Within r2SCAN, a neutral N self-interstitial (N<sub>i</sub>) in Hf<sub>8</sub>CN<sub>7</sub> in P2/m, no. 10 (relative to the pure elements, supercell of 32 atoms) (remark: doubtful) is found to have a formation energy E<sub>f</sub> of 2.40 eV.
Within r2SCAN, a neutral O vacancy defect (Vac<sub>O</sub>) (next to 4 In) in ordered In<sub>1.5</sub>Al<sub>0.5</sub>O<sub>3</sub> in P-6m2, no. 187 (relative to the pure elements, supercell of 30 atoms) is found to have a formation energy E<sub>f</sub> of 3.92 eV.
Within r2SCAN, a neutral vanadium vacancy defect (Va<sub>V</sub>) in VMoP<sub>2</sub> in P-3m1, no. 164 (relative to the pure elements, supercell of 36 atoms) is found to have a formation energy E<sub>f</sub> of 2.78 eV.
Within r2SCAN, a neutral Na vacancy (site 1 of 2) in Na2PbMnBr6 in R3 (30-atom cell, from the pure elements) is found to have a formation energy E<sub>f</sub> of 3.85 eV.
Within optB86b-vdW, a neutral Cu vacancy defect (Vac<sub>Cu</sub>) (site 1 of 3) in ZrCu<sub>7</sub>Al<sub>5</sub> in C2, no. 5 (relative to the pure elements, supercell of 26 atoms) (remark: doubtful: it includes the strain energy of another functional's geometry) is found to have a formation energy E<sub>f</sub> of 1.52 eV.
Within LDA, a neutral Rb vacancy in RbMg4P2As in P4/mmm (32-atom cell, from the pure elements) (remark: doubtful: it includes the strain energy of another functional's geometry) is found to have a formation energy E<sub>f</sub> of 3.08 eV.
A neutral Al-on-Ta antisite (site 4 of 4) in Zr2Ta2AlC3 in P3m1 (48-atom cell, from the pure elements) was studied in PBEsol, where its formation energy E<sub>f</sub> equals 2.60 eV.
A neutral Si vacancy (next to 6 Hf and 3 Ti) in HfTiSi in P31m (27-atom cell, from the pure elements) was studied in r2SCAN, where its formation energy E<sub>f</sub> equals 4.23 eV.
A neutral Si vacancy defect (Vac<sub>Si</sub>) (site 2 of 3) in GeSi<sub>5</sub> in P2/c, no. 13 (germanium-rich, 48 atoms/cell) was studied in PET-OMat-S (machine-learned potential), where its formation energy E<sub>f</sub> equals 3.37 eV.
Within PET-MAD-S 1.6+D3(BJ) (machine-learned potential), a neutral Zr vacancy in ScAgZrSe4 in Imma (28-atom cell, from the pure elements) is found to have a formation energy E<sub>f</sub> of 7.68 eV.
A neutral Pd antisite on the Au site (Pd<sub>Au</sub>) in Pt<sub>3</sub>Pd<sub>4</sub>Au in C2/m, no. 12 (relative to the pure elements, supercell of 32 atoms) was studied in PBEsol, where its formation energy E<sub>f</sub> equals 0.01 eV.
Within MACE-MPA-0 (machine-learned potential), a neutral Sn-on-Mn antisite in CuMnSnSe4 in Imma (28-atom cell, from the pure elements) is found to have a formation energy E<sub>f</sub> of 0.50 eV.
Within PBEsol, a neutral Cu interstitial (Cu<sub>i</sub>) in LaCrF<sub>6</sub> in Fm-3m, no. 225 (relative to the pure elements, supercell of 32 atoms) (remark: doubtful) is found to have a formation energy E<sub>f</sub> of 3.84 eV.
A neutral Sc vacancy defect (Vac<sub>Sc</sub>) in Sc<sub>2</sub>PdGa<sub>3</sub> in P6<sub>3</sub>/mmc, no. 194 (relative to the pure elements, supercell of 36 atoms) was studied in r2SCAN+D3(BJ)-ATM (remark: doubtful: it includes the strain energy of another functional's geometry), where its formation energy E<sub>f</sub> equals 1.94 eV.
Within HSE06, a neutral Mg-on-Sr antisite in SrMg5 in P6/mmm (72-atom cell, Mg-rich) (remark: doubtful: it includes the strain energy of another functional's geometry) is found to have a formation energy E<sub>f</sub> of 0.89 eV.
Within r2SCAN+D3(BJ), a neutral Se vacancy defect (Vac<sub>Se</sub>) (site 3 of 4) in HfPt<sub>2</sub>S<sub>2</sub>Se<sub>4</sub> in P3m1, no. 156 (relative to the pure elements, supercell of 36 atoms) is found to have a formation energy E<sub>f</sub> of 2.16 eV.
Within r2SCAN+SOC, a neutral Hg antisite on the Cd site (Hg<sub>Cd</sub>) (site 2 of 5) in MgCd<sub>5</sub>HgTe<sub>7</sub> in P1, no. 1 (relative to the pure elements, supercell of 28 atoms) (remark: doubtful: it includes the strain energy of another functional's geometry) is found to have a formation energy E<sub>f</sub> of 0.69 eV.
Within HSE06, a neutral O interstitial in CsRbK2OI2 in I4mm (35-atom cell, from the pure elements) (remark: doubtful: it includes the strain energy of another functional's geometry) is found to have a formation energy E<sub>f</sub> of -0.91 eV.
A neutral Hf antisite on the In site (Hf<sub>In</sub>) in Hf<sub>4</sub>ZnInN<sub>2</sub> in P-6m2, no. 187 (relative to the pure elements, supercell of 32 atoms) was studied in LDA (remark: doubtful: it includes the strain energy of another functional's geometry), where its formation energy E<sub>f</sub> equals 1.12 eV.
A neutral O self-interstitial (O<sub>i</sub>) in SrMgS<sub>2</sub>O<sub>8</sub> in R-3, no. 148 (relative to the pure elements, supercell of 48 atoms) was studied in HSE06, where its formation energy E<sub>f</sub> equals 2.94 eV.
Within r2SCAN, a neutral Cu vacancy defect (Vac<sub>Cu</sub>) (site 1 of 5) in LaCu<sub>10</sub>In in Pmmm, no. 47 (relative to the pure elements, supercell of 24 atoms) is found to have a formation energy E<sub>f</sub> of 0.69 eV.
A neutral In self-interstitial (In<sub>i</sub>) in Y<sub>6</sub>In<sub>2</sub>CO in Fm-3m, no. 225 (relative to the pure elements, supercell of 30 atoms) was studied in r2SCAN, where its formation energy E<sub>f</sub> equals 3.74 eV.
A neutral O interstitial (O<sub>i</sub>) in Ti<sub>3</sub>Mo<sub>2</sub>Al<sub>2</sub>C<sub>3</sub> in R3m, no. 160 (relative to the pure elements, supercell of 40 atoms) was studied in PBEsol, where its formation energy E<sub>f</sub> equals -3.71 eV.
Within r2SCAN, a neutral B interstitial in YCuSi in Pmmm (24-atom cell, from the pure elements) (remark: doubtful: it includes the strain energy of another functional's geometry) is found to have a formation energy E<sub>f</sub> of 1.31 eV.
A neutral vanadium vacancy defect (Va<sub>V</sub>) in TiVSi<sub>4</sub> in C2/m, no. 12 (relative to the pure elements, supercell of 36 atoms) was studied in AM05 (remark: doubtful: it includes the strain energy of another functional's geometry), where its formation energy E<sub>f</sub> equals 1.70 eV.
Within r2SCAN, a neutral Ga vacancy defect (Vac<sub>Ga</sub>) (5-fold site) in Y<sub>2</sub>Ni<sub>4</sub>Ga<sub>3</sub>Si in P-4m2, no. 115 (relative to the pure elements, supercell of 30 atoms) is found to have a formation energy E<sub>f</sub> of 2.61 eV.
A neutral Ge vacancy defect (Vac<sub>Ge</sub>) (site 3 of 3) in Ba<sub>2</sub>Pt<sub>3</sub>PdGe<sub>4</sub> in P-4m2, no. 115 (relative to the pure elements, supercell of 30 atoms) was studied in PBEsol, where its formation energy E<sub>f</sub> equals 1.75 eV.
A neutral S antisite on the Te site (S<sub>Te</sub>) (site 2 of 3) in ordered GaTe<sub>0.375</sub>Se<sub>0.5</sub>S<sub>0.125</sub> in Pm, no. 6 (relative to the pure elements, supercell of 32 atoms) was studied in HSE06+D3(BJ) (remark: doubtful: it includes the strain energy of another functional's geometry), where its formation energy E<sub>f</sub> equals -0.71 eV.
A neutral Al antisite on the Y site (Al<sub>Y</sub>) in YScPt<sub>4</sub>Al<sub>2</sub> in P-6m2, no. 187 (relative to the pure elements, supercell of 32 atoms) was studied in PET-MAD-S 1.6 (machine-learned potential), where its formation energy E<sub>f</sub> equals 1.95 eV.
Within r2SCAN, a neutral As vacancy defect (Vac<sub>As</sub>) in Cs<sub>2</sub>Sr<sub>2</sub>AsBi in P4mm, no. 99 (relative to the pure elements, supercell of 24 atoms) is found to have a formation energy E<sub>f</sub> of 4.03 eV.
The point defect V_{C}⁰ in YMn2Ga2C in P4/mmm (vs. pure elements, 24 atoms/cell) was studied in PET-OMat-S (machine-learned potential), where its formation energy E<sub>f</sub> equals 0.86 eV.
A neutral Al vacancy defect (Vac<sub>Al</sub>) in MgAg<sub>6</sub>Al in P4/mmm, no. 123 (relative to the pure elements, supercell of 32 atoms) was studied in HSE06 (remark: doubtful: it includes the strain energy of another functional's geometry), where its formation energy E<sub>f</sub> equals 1.08 eV.